Simulation summary

TaNbSe2Cl2 (P3m1)
functional: r²SCAN+D4
calculated lowest direct bandgap: 1.27 eV